r2SCAN run on an O vacancy with added 2 H near the interface of amorphous Al2O3 on amorphous In3GaZn2O8, 2.6 Å into the amorphous In3GaZn2O8 from interface 1 (remark: one site in one model; the defect moves or rebonds away from this site; a lower structure may be missing; the passivant doesn't stay bonded at the defect; an unsure charge correction; not checked against measurements) finished: binding energy relative to 2 separated H interstitials 5.3 Å deep in amorphous In3GaZn2O8 (positive for binding), with the Fermi level at the a-In3GaZn2O8 VBM = -2.13 eV, E_b (positive = bound) vs. 2 isolated interstitial H atoms 5.3 Å into a-In3GaZn2O8, E_F at midgap of a-In3GaZn2O8 = -2.13 eV